Computed values

VCo₂PdSi₂ (space group P2₁/m, no. 11); PBE; density of states within about 0.4 eV of the Fermi energy 0.860 states/eV per atom
Mo4Cr2CN5 (space group P3m1), -3.6% biaxial strain in the (0001) plane; r2SCAN; density of states within about 0.4 eV of the Fermi energy 0.484 states/eV per atom